Simulation summary

Compound	Symmetry	Case	Theory	Remark	Result
(100)-oriented Ba2ZnS3 surface	Pnma	terminated by Zn over S, from the bulk band edges	r2SCAN+rVV10	-	electron affinity 2.87 eV
ZnAl1.25Ga0.75O4	Fd-3m	random alloy	HSE06	-	calculated band gap with spin-orbit coupling 5.37 eV; calculated gap bowing 0.45 eV
(111)-oriented Mo3Pd2N surface	P4_132	terminated by Pd over Mo3N and, on the other side, terminated by 3 Pd over 3 Mo	r²SCAN	-	mean surface energy 2.55 J/m²; mean tensile surface stress averaged over directions 3.0 N/m
(011)-oriented Sr3Al2Sn2 surface	Immm	terminated by a half-occupied layer of Sr over Sr and Sn	r²SCAN	-	outer atoms move out from slab middle (Sr) -0.38 Å
(110)-oriented A15 Nb3In surface	-	terminated by Nb over Nb and Nb	r²SCAN	-	work function 3.62 eV
(100)-oriented NiCoCr4S8 surface	F-43m	terminated by Ni over Cr2S4, from the bulk band edges	r²SCAN	-	ionization potential 5.56 eV
ZnSi(As0.625P0.375)2	I-42d	substitutionally disordered alloy	r²SCAN	-	volume 20.5 Å³ per atom
Cu2CdSiTe2S2	Fmm2	Te vacancy, in the growth that favours it most	r2SCAN with HSE06 band edges	further charges may be stable	formation energy with Fermi level at valence band top (charge 0) 1.35 eV